First-principles data

DFT-LDA predicts that a Ge-for-Al substitution in AlB2As3 [I-4m2] (sublattice concentration 1/9) (remark: doubtful: it includes the strain energy of another functional's geometry) has a substitution energy of 1.41 eV.

r²SCAN predicts that an O-for-F substitution (next to 4 Rb) in Rb3PdF5 [P4/mbm] (sublattice concentration 1/20) has a substitution energy of 4.62 eV.

HSE gives a Se-for-S substitution (site 4 of 6) in a sheet of Sb3AsS6 (sublattice concentration 1/18) (remark: doubtful: it relaxed to a cell whose proportions differ from the given one's by over 8%) a substitution energy of 0.07 eV.

TM gives Pb substituting for Al in Zr2ZnAl [I4/mmm] (1 in 8) (remark: doubtful: it includes the strain energy of another functional's geometry) a substitution energy of 0.53 eV.

GGA-PBEsol predicts that a K-for-Nb substitution in A15 Nb3Ge [Pm-3n] (sublattice concentration 1/24) has a substitution energy of 4.58 eV.

HSE predicts that Zn substituting for Cu in YCuF6 [R-3] (1 in 4) (remark: doubtful: it includes the strain energy of another functional's geometry) has a substitution energy of -0.07 eV.

HSE predicts that an Au-for-Cu substitution in Ca3Pt3Cu [Cmcm] (sublattice concentration 1/6) (remark: doubtful: it includes the strain energy of another functional's geometry) has a substitution energy of -0.32 eV.

SOGGA11 gives Cd substituting for Sb (next to 2 Se and 4 Te) in Ge2Sb2SeTe4 [Cm] (1 in 8) (remark: doubtful: it includes the strain energy of another functional's geometry) a substitution energy of -0.59 eV.